Calculated properties

ordered HfSe₁.₅Te₀.₅ (P3m1), neutral Se vacancy (site 2 of 3), supercell size: 24 atoms by PBE+D3(BJ) → average nearest-neighbor outward relaxation at the defect site 0.017 Å, maximum atomic displacement in the host lattice 0.037 Å
In3GaN4 (Pm), neutral In-on-Ga antisite (site 2 of 2), 32-atom cell by GGA-PBE → average nearest-neighbor outward relaxation at the defect site 0.153 Å, maximum atomic displacement in the host lattice 0.156 Å
ordered TaW₀.₅Mo₀.₅S₄ (Pmm2), neutral Mo-on-Ta antisite (site 1 of 2), supercell size: 24 atoms by PBE+D3(BJ) → average nearest-neighbor outward relaxation at the defect site -0.029 Å, maximum atomic displacement in the host lattice 0.031 Å
In3AlGa2P6 (P31m), neutral P-on-Ga antisite, 36-atom cell by r2SCAN meta-GGA → average nearest-neighbor outward relaxation at the defect site 0.035 Å, maximum atomic displacement in the host lattice 0.162 Å
ordered V₃Ge₀.₅Si₀.₅ (Pm3̄), neutral Si-on-Ge antisite, supercell size: 32 atoms by GGA-PBE → average nearest-neighbor outward relaxation at the defect site -0.031 Å, maximum atomic displacement in the host lattice 0.031 Å
ordered Sn₀.₁₂₅Ge₀.₈₇₅ (P3m1), neutral Sn-on-Ge antisite (site 3 of 7), supercell size: 32 atoms by GGA-PBEsol → average nearest-neighbor outward relaxation at the defect site 0.108 Å, maximum atomic displacement in the host lattice 0.139 Å
TaSiC₂ (P6₃mc), neutral Si-on-C antisite (4-fold site), supercell size: 32 atoms by GGA-PBEsol → average nearest-neighbor outward relaxation at the defect site 0.316 Å, maximum atomic displacement in the host lattice 0.728 Å
ordered Mg₀.₅Zn₀.₅S₀.₅Se₀.₅ (P3m1), neutral Mg vacancy, supercell size: 36 atoms by GGA-PBEsol → average nearest-neighbor outward relaxation at the defect site -0.264 Å, maximum atomic displacement in the host lattice 0.342 Å
Ca₂ZnN₂ (I4/mmm), neutral Zn vacancy, supercell size: 25 atoms by GGA-PBEsol → average nearest-neighbor outward relaxation at the defect site 0.202 Å, maximum atomic displacement in the host lattice 0.202 Å
La₂YScO₆ (Amm2), neutral O vacancy (next to 2 Sc), supercell size: 30 atoms by GGA-PBEsol → average nearest-neighbor outward relaxation at the defect site 0.000 Å, maximum atomic displacement in the host lattice 0.104 Å
rhombohedral GeTe, neutral Ge-on-Te antisite, supercell size: 32 atoms by GGA-PBE → average nearest-neighbor outward relaxation at the defect site -0.317 Å, maximum atomic displacement in the host lattice 0.326 Å
YSc₃AlN₅ (R3m), neutral Sc vacancy (site 2 of 3), supercell size: 30 atoms by GGA-PBE → average nearest-neighbor outward relaxation at the defect site 0.158 Å, maximum atomic displacement in the host lattice 0.177 Å
ordered In₀.₂₅Ga₀.₇₅P₀.₅As₀.₅ (Pmm2), neutral Ga vacancy (next to 2 As and 2 P), +1% biaxial strain in the (001) plane ({001} in the parent tetragonal cell), 32-atom supercell by GGA-PBEsol → average nearest-neighbor outward relaxation at the defect site -0.177 Å, maximum atomic displacement in the host lattice 0.239 Å
ordered AgAl₀.₅Ga₀.₅S₂ (I4̄), neutral Al-on-Ga antisite, supercell size: 32 atoms by r2SCAN meta-GGA → average nearest-neighbor outward relaxation at the defect site -0.027 Å, maximum atomic displacement in the host lattice 0.034 Å
ReSTe (I-4m2), neutral Re vacancy, 24-atom cell by GGA-PBE → average nearest-neighbor outward relaxation at the defect site -0.105 Å, maximum atomic displacement in the host lattice 0.220 Å
PtTe (R3̄m), neutral Pt vacancy, supercell size: 28 atoms by GGA-PBE → average nearest-neighbor outward relaxation at the defect site -0.215 Å, maximum atomic displacement in the host lattice 0.651 Å
Cs₂HfCl₆ (Fm3̄m), neutral Hf vacancy, supercell size: 36 atoms by GGA-PBEsol → average nearest-neighbor outward relaxation at the defect site -0.194 Å, maximum atomic displacement in the host lattice 1.176 Å
ordered ScIn₀.₅Ga₀.₅O₃ (R3), neutral Ga-on-In antisite, supercell size: 40 atoms by GGA-PBEsol → average nearest-neighbor outward relaxation at the defect site -0.120 Å, maximum atomic displacement in the host lattice 0.182 Å
BaSrAl₇Ge (P4mm), neutral Al vacancy (site 4 of 5), supercell size: 30 atoms by GGA-PBE → average nearest-neighbor outward relaxation at the defect site -0.199 Å, maximum atomic displacement in the host lattice 0.249 Å
CuAlSiSe₄ (I4̄), neutral Al vacancy, supercell size: 35 atoms by GGA-PBE → average nearest-neighbor outward relaxation at the defect site -0.397 Å, maximum atomic displacement in the host lattice 0.566 Å
MgZn₂O₃ (P6₃mc), neutral Mg vacancy, supercell size: 36 atoms by GGA-PBE → average nearest-neighbor outward relaxation at the defect site 0.263 Å, maximum atomic displacement in the host lattice 0.267 Å
RuAl₂ (I4/mmm), neutral Ru vacancy, 27-atom simulation cell, -0.5% equibiaxial strain parallel to (001) by GGA-PBEsol → average nearest-neighbor outward relaxation at the defect site -0.028 Å, maximum atomic displacement in the host lattice 0.075 Å
Co₂NiSi₆ (P3̄m1), neutral Co-on-Ni antisite, supercell size: 36 atoms by GGA-PBE → average nearest-neighbor outward relaxation at the defect site -0.028 Å, maximum atomic displacement in the host lattice 0.031 Å
PbSb2O6-type SrSb₂O₆, neutral Sb vacancy, supercell size: 27 atoms by GGA-PBE → average nearest-neighbor outward relaxation at the defect site 0.191 Å, maximum atomic displacement in the host lattice 0.260 Å
RuIr6 (C2/m), neutral Ir vacancy (next to 10 Ir and 2 Ru), 28-atom cell by GGA-PBEsol → average nearest-neighbor outward relaxation at the defect site -0.024 Å, maximum atomic displacement in the host lattice 0.038 Å
BaSr₂Ti₃O₉ (P3̄m1), neutral Ti vacancy (site 1 of 2), supercell size: 30 atoms by r2SCAN meta-GGA → average nearest-neighbor outward relaxation at the defect site 0.179 Å, maximum atomic displacement in the host lattice 0.229 Å
In₇Bi (P6̄m2), neutral In vacancy (site 1 of 3), supercell size: 24 atoms by GGA-PBEsol → average nearest-neighbor outward relaxation at the defect site -0.066 Å, maximum atomic displacement in the host lattice 0.186 Å
TiTaAl₆ (Cmmm), neutral Al vacancy (site 3 of 3), supercell size: 32 atoms by DFT-LDA → average nearest-neighbor outward relaxation at the defect site -0.019 Å, maximum atomic displacement in the host lattice 0.051 Å
CuCrS₂ (R3m), neutral Cr-on-Cu antisite, supercell size: 28 atoms by GGA-PBEsol → average nearest-neighbor outward relaxation at the defect site 0.004 Å, maximum atomic displacement in the host lattice 0.059 Å
LiMnAs (P4/nmm), neutral Mn-on-As antisite, supercell size: 24 atoms by GGA-PBEsol → average nearest-neighbor outward relaxation at the defect site -0.066 Å, maximum atomic displacement in the host lattice 0.085 Å
NaBaCeAsO6 (F-43m), neutral Ce-on-Ba antisite, 40-atom cell by GGA-PBEsol → average nearest-neighbor outward relaxation at the defect site -0.113 Å, maximum atomic displacement in the host lattice 0.438 Å
fluorite-type CoSi₂, neutral Co vacancy, supercell size: 24 atoms by GGA-PBEsol → average nearest-neighbor outward relaxation at the defect site -0.023 Å, maximum atomic displacement in the host lattice 0.023 Å